{"formula": "tetragonal Cu2TaGe", "sg": "P4/mmm", "xc": "r2SCAN", "ε″ (interband, 3 eV)": 18, "ε″ (interband, 5 eV)": 11}